DFT results

According to ωB97M-V with measured sublimation enthalpies, the reaction MoF6(g) + 3 CH3CH(CH3)OH(g) → Mo(s) + 3 CH3C(CH3)O(g) + 6 HF(g) (remark: this method missed its lab check) has a ΔH_rxn(298 K) of 1.23 eV.
At the CCSD(T) with measured sublimation enthalpies level, the reaction Ru(PhEt)(chd)(g) + 16 O3(g) → Ru(s) + C6H6(g) + 8 CO2(g) + 6 H2(g) + 16 O2(g) (PhEt: ethylbenzene, chd: 1,3-cyclohexadiene) shows a ΔH_rxn(298 K) of -57.54 eV.
At the CCSD(T) with measured sublimation enthalpies level, the reaction Rh(CH2CHCH2)3(g) + 51/4 O2(g) → Rh(s) + 9 CO2(g) + 15/2 H2O(g) shows a ΔH_rxn(298 K) of -58.48 eV.
According to ωB97M(2) with measured sublimation enthalpies, the reaction of IrH(CO)4 vapor with 4 equiv of H2O gas yielding solid iridium, 4 equiv of CO2 gas and 9/2 equiv of H2 gas (remark: the same calculation in ωB97M-V missed its lab check) has a ΔH_rxn(298 K) of 0.51 eV.